DFT-r2SCAN gives NbMoSn2 in Pmm2 a net spin moment of 0.00 μ_B/atom.
r2SCAN+rVV10 predicts that NaLiMgS2 in P3m1 has a net spin moment of 0.00 μ_B/atom.